non-crystalline Ga-Zn oxide of metal composition Ga:Zn = 2:1, Ga atom (neighbours O at 1.83, 1.84, 1.88 and 1.92 Å; nearest metal Ga at 3.09 Å; 2.63 Å from the defect) at an O vacancy (charge +2; the missing O was bonded to 2 Ga and 1 Zn; nearest metals Ga at 2.3 Å, Ga at 2.5 Å, Ga at 2.6 Å, Zn at 3.1 Å and Ga at 3.4 Å) by LAK ΔSCF on r²SCAN geometries (remark: not checked against measurements; a learned potential made the glass; without the cell's charged background, about 0.2 eV higher per unit of positive charge) → core-level Ga 2p binding-energy shift (relative to its element's mean in the defect-free film) 0.48 eV